{"formula": "SrCa2MgSi2O8", "sg": "P-3", "case": "(11-20) surface", "xc": "r2SCAN", "IP [eV]": 6.30}
{"formula": "C", "sg": "Fd-3m", "case": "(311) surface", "xc": "r2SCAN+rVV10", "IP [eV]": 6.25, "lab value": "C (diamond, Fd-3m): ionisation energy 6.02 eV (298 K, photoelectric threshold)"}
{"formula": "barylite-1O (Be₂BaSi₂O₇)", "case": "(010) slab", "xc": "r2SCAN", "IP [eV]": 6.39}
{"formula": "(110)-oriented tetragonal NbTiAlO₆ surface", "sg": "P4₂nm", "xc": "r2SCAN", "IP [eV]": 7.57}
{"formula": "orthorhombic MgB₄ (magnesium tetraboride)", "sg": "Pnma", "case": "(210) slab", "xc": "r2SCAN+rVV10", "IP [eV]": 4.36}
{"formula": "(0001)-oriented rhombohedral Al₂CS surface", "sg": "R3̄m", "xc": "r2SCAN", "IP [eV]": 6.10}
{"formula": "(110)-oriented chalcopyrite silver indium sulfide surface", "sg": "I4̄2d", "xc": "r2SCAN+rVV10", "IP [eV]": 6.10}
{"formula": "orthorhombic Mg₃V₂O₈ (magnesium orthovanadate)", "sg": "Cmce", "case": "(130) slab", "xc": "r2SCAN", "IP [eV]": 7.67}